Computed values

An O atom (bonded to 2 In, 1 Ga and 1 Zn; 3.70 Å from the defect) at interstitial H (charge -1; as H on metal; nearest metals Ga at 1.6 Å, Zn at 2.0 Å, Ga at 2.8 Å, In at 3.0 Å and Ga at 3.3 Å) in amorphous InGaZnO4 was studied in DFT-r2SCAN (remark: not checked against measurements; a learned potential made the glass; usually not the lowest form at this charge; includes a lasting rearrangement of the glass; without the cell's charged background, about 0.2 eV higher per unit of positive charge; with the core hole its sign may differ), where its O 1s BE shift (initial state only) vs. mean O BE of the defect-free film equals 0.86 eV and its initial-state ΔBE(O 1s) vs. the same atom without the defect equals 0.25 eV.
HF2⁻-mediated cleavage of the Si-O bond of SiH3-OH in water (3 added explicit waters, c(etchant) = 1 mol/L, along the associative path) was studied in PBE0-D3(BJ)/SMD//B3LYP-D4 (remark: this method missed its lab check), where its effective activation Gibbs energy at 25 °C (maximum rise above the lowest preceding minimum, reactants included) equals 57.2 kJ mol⁻¹ and its log10(k_Eyring/s⁻¹) per bond at 25 °C with 1 mol/L etchant equals 2.8.
Within scalar-relativistic r2SCAN, a free pair of neutral neon and magnesium atoms (magnesium projectile, neon target at rest, energies in the laboratory system, classical scattering by the repulsive branch of the lowest state identified) (remark: not checked against measurements) is found to have a cross-section for nuclear stopping at an energy of 220 eV of 248 eV Å², a cross-section for nuclear stopping at an energy of 661 eV of 379 eV Å², a cross-section for nuclear stopping at an energy of 2204 eV of 508 eV Å² and a cross-section for nuclear stopping at an energy of 6613 eV of 606 eV Å².
Within scalar-relativistic Hartree-Fock, a free pair of neutral krypton and ruthenium atoms (lowest state identified, spin-unrestricted SCF) (remark: the basis may hold a barely bound electron too tightly; unlike r2SCAN's) is found to have an excess of α over β electrons at an interatomic distance of 0.35 Å of 2.
Within a collision-limit estimate on PBE0-D3(BJ) with Lindemann falloff, the gas-phase reaction AlF → Al + F (remark: not checked against measurements) is found to have a log10 of the upper-bound first-order rate constant (s⁻¹) at 300 °C under 100 Pa of N2 of -52.0.
The recoil ejection of F from the surface of initially clean Si(100)-p(2×2) (asymmetric dimers) with 5.1 F/nm² added (fluorine at the very top of the slab, attached through 1 F–Si bond, recoiling perpendicularly outward, 0 K, 1.18 nm² cell) was studied in HSE06 on r2SCAN geometries (remark: the same calculation in r2SCAN missed its lab check on differences between elements' cohesive energies), where its unrelaxed removal energy of neutral F (all atoms fixed) equals 5.62 eV.
Within ωB97M-V with measured sublimation enthalpies and rev-vdW-DF2's formation energy of the solid, the reaction NbCl5(g) + 13/4 SiH2Cl2(g) → NbSi2(s) + 5/4 SiCl4(g) + 13/2 HCl(g) (remark: this method missed its lab check) is found to have a ΔH_r at 298 K of 1.40 eV.
The reaction HfCp(NMe2)3 → Hf(C5H5)(NMe2)2* + NMe2* (HfCp(NMe2)3 = (cyclopentadienyl)tris(dimethylamido)hafnium) on amorphous TiO2 with 4.1 OH per nm² (1.46 nm² cell) was studied in optB88-vdW//r2SCAN+rVV10 (remark: r2SCAN+rVV10 missed its lab check on barriers; a higher saddle may lie on the way; one patch of a glass that a learned potential made; the adsorbed molecule has a nearly broken bond), where its E_a from the adsorbed state equals 0.07 eV.